compound; space group; case; method; remark; result
orthorhombic La3Y3Li3Mg2Al; Imm2; lattice fixed to that of La3Y3Zn3Mg2Al; r²SCAN; -; DOS near EF (about ±0.4 eV) 1.035 states/eV per atom
monoclinic Nb4Se3S5; Cm; -; r²SCAN+D3(BJ); -; DOS near EF (about ±0.4 eV) 0.514 states/eV per atom
orthorhombic Sr3Hf2TiPt6; Cmmm; -; r²SCAN; -; "DOS near EF (about ±0.4 eV) 0.555 states/eV per atom; highest Gamma-point phonon wavenumber of the calculated cell 229.6 cm-1; energy of mixing ΔE_mix (reference states: SrHfPt2 and SrTiPt2, both in space group P4/mmm) 4.084 meV atom⁻¹"
monoclinic zinc germanium diarsenide; C2; -; optB88-vdW; -; DOS near EF (about ±0.4 eV) 0.124 states/eV per atom
cubic Cu3HgAl8; Pm-3m; -; GGA-PBEsol; doubtful; "DOS near EF (about ±0.4 eV) 0.292 states/eV per atom; energy of mixing ΔE_mix (reference states: HgAl2 and CuAl2, both in space group Fm-3m) 3.15 meV atom⁻¹"
ZrMo3Se2Te6; P3m1; -; r²SCAN+rVV10; -; DOS near EF (about ±0.4 eV) 0.240 states/eV per atom
Ti3FeIrGa3; P-6; -; GGA-PBEsol; -; "DOS near EF (about ±0.4 eV) 0.561 states/eV per atom; Voigt–Reuss–Hill shear modulus 76.99 GPa; Young's modulus (Voigt–Reuss–Hill average) 198.7 GPa; highest Gamma-point phonon wavenumber of the calculated cell 302.5 cm-1; energy of mixing ΔE_mix (reference states: Ti3Ir2Ga3 and Ti3Fe2Ga3, both in space group P-62m) -12.26 meV atom⁻¹; VRH Poisson's ratio 0.290"
orthorhombic Ba2PtCuSb2; Amm2; -; r²SCAN; -; DOS near EF (about ±0.4 eV) 0.410 states/eV per atom